Compound & System & Method & Remark & Vacancy-hop activation energy relative to Ni self-diffusion (migration barrier difference minus binding energy) [eV] \\
\hline
P-for-Ni substitution in amorphous Ni$_{50}$Zr$_{50}$ & arithmetic mean over sites & PBEsol on r2SCAN geometries & the same calculation in r2SCAN missed its lab check; a learned potential made the glass; only 2 sites gave a value; sites were chosen for an easy hop of the host's atom & 0.52 \\